Simulation summary

We ran r2SCAN+U on Mn4ZnF10 [R-3m] and found that its atomic volume is 11.3 Å³ per atom.

We ran r2SCAN shifted to the HSE06 gap on NpBaLiO5 [C2/c] and found that its n (λ = 589 nm, E at 23° to c) is 2.02, its index of refraction for b-polarized light (589 nm) is 2.06 and its n(589 nm) at 46° from the a axis is 2.09.

When Ge7F16 [Cc] is calculated with r2SCAN+rVV10, the Pugh's ductility index (B/G) is 1.77, the longitudinal sound velocity is 3.22 km/s, the shear wave velocity is 1.83 km/s, the average sound speed v_avg is 2.04 km/s, the T_Debye is 249 K and the theoretical minimum κ_L is 0.65 W/mK.

When Sn4InCa [Cmmm] is calculated with r²SCAN, the Re ε_r at 633 nm wavelength is -24 and the ε_2 at 633 nm is 25.

We ran r2SCAN+rVV10 on CuTlFr2Br6 [Fm-3m] and found that its wavelength of the reflectance dip is 570 nm and its reflectance at the dip minimum is 3 %.

We ran r²SCAN on Pt4MgYSi2 [Amm2] and found that its worst-axis ρ_0λ is 26.0 ×10⁻¹⁶ Ω m².

We ran r2SCAN+rVV10 on PI3 [P63] and found that its mean net atomic charge of P from Bader analysis is 0.34 e and its mean net atomic charge of I from Bader analysis is -0.11 e.

We ran r2SCAN+rVV10 shifted to the HSE06 gap on SrTcCl6 [R-3] and found that its direct optical absorption onset E_onset at 1 μm⁻¹ is 3.19 eV, its calculated excess of the optical onset over the energy gap is 0.12 eV, its direct optical absorption onset E_onset at 10 μm⁻¹ is 3.37 eV, its α at 589 nm (direct transitions only) is 0.00 per μm and its ideal solar cell efficiency for a 0.5 μm thick absorber with direct absorption only is 2.5 %.